First-principles data

- SnBiSbTe4 [#160], ultrathin sheet, N = 2 layers: r2SCAN+rVV10 (remark: doubtful) EA 4.38 eV
- (11-20)-oriented Cd2STe surface [#160], film 6.7 angstroms in thickness: DFT (PBE) EA 4.05 eV
- CdI2-type magnesium chloride, ultrathin sheet, N = 4 layers: DFT-LDA EA 2.90 eV
- (110)-oriented HfSnS4 surface [#74], film 5.2 angstroms in thickness: r2SCAN meta-GGA EA 4.68 eV
- (010)-oriented Ge3Sn surface [#11], d_slab = 8.2 Å, hydrogen termination: vdW-DF2 EA 4.08 eV
- (11-20)-oriented InGaAs2 surface [#156], film 8.4 angstroms in thickness: DFT (PBE) EA 4.00 eV
- (010)-oriented HfSnO4 surface [#14], film 9.6 angstroms in thickness: DFT (PBEsol) EA 5.43 eV
- tetradymite-type Sb2SeTe2 [#166], ultrathin sheet, layer number N = 1: r2SCAN+D4 EA 4.13 eV
- (010)-oriented titanium dioxide surface [#62], film 5.7 angstroms in thickness: DFT (PBEsol) EA 4.52 eV; vs lab value: TiO2 (phase not stated): electron affinity = 4.1 eV
- ilmenite-type ZnTiO3 [R-3], (0001) surface, 9.4 Å film: TPSS EA 3.10 eV
- In2SeS [R3m], sheet, 2 layers: PBE+D3(BJ) (remark: doubtful) EA 4.85 eV
- magnesium oxide, slab model of the (110) surface, thickness t ≈ 10 Å: HSE06@PBE EA 2.30 eV